Calculated properties

r2SCAN+rVV10 gives an IrO2 (110) (P4_2/mnm)/TmMg (110) (Pm-3m) stack a work of separation of 5.96 J/m², a shortest distance across of 1.96 Å and a contact potential of 2.16 eV.

r2SCAN+rVV10 predicts that a Pd3Sn (100) (Pm-3m)/Co2Al9 (001) (P2_1/c) stack has a work of separation of 5.20 J/m², a shortest distance across of 2.49 Å and a contact potential of 0.85 eV.

r2SCAN+rVV10 predicts that an AuSn4 (001) (Ccce)/TiO2 (110) (P4_2/mnm) stack (remark: this method failed a lab check: work of separation) has a work of separation of 0.55 J/m².

r2SCAN+rVV10 predicts that CuPd(110) on Mo2C(110) (ζ-Fe2N structure) has a work of separation of 3.75 J/m², a work of adhesion (at most twice the metal's surface energy) of 3.75 J/m², a contact angle of 23 degrees and a spacing of 1.71 Å.

r2SCAN+rVV10 predicts that Fm-3m ScSb(100) on P63/mmc Hf(0001) has a work of separation of 2.45 J/m², a shortest distance across of 2.85 Å and a contact potential of -0.34 eV.

r2SCAN+rVV10 gives a MnTe (0001) (P6_3/mmc)/BaSe3 (100) (P-42_1m) stack a work of separation of 1.22 J/m², a shortest distance across of 2.61 Å and an interface dipole of 0.83 eV.

r2SCAN+rVV10 gives a PdTe2 (0001) (P-3m1)/InSe (0001) (R3m) stack (remark: this method failed a lab check: work of separation) a work of separation of 0.30 J/m².

r2SCAN+rVV10 predicts that a NbIr3 (100) (Pm-3m)/NiB (110) (Cmcm) stack has a work of separation of 4.23 J/m², a shortest distance across of 2.12 Å and a contact potential of 0.14 eV.

r2SCAN+rVV10 gives an Au (111) (Fm-3m)/HfW2 (111) (Fd-3m) stack a work of separation of 4.40 J/m², a shortest distance across of 2.68 Å and a contact potential of 0.09 eV.

r2SCAN+rVV10 gives a LaSn3 (100) (Pm-3m)/Y2MoO6 (100) (C2/c) stack (remark: this method failed a lab check: work of separation) a work of separation of 1.33 J/m².

r2SCAN+rVV10 gives Pm-3m CsBr(110) on F-43m SiC(110) a work of separation of 0.65 J/m², a shortest distance across of 2.56 Å and an interface dipole of -2.74 eV.

r2SCAN+rVV10 gives a SrBr2 (110) (P4/n)/BaSe3 (101) (P-42_1m) stack a work of separation of 0.59 J/m², a shortest distance across of 3.20 Å and an interface dipole of 0.75 eV.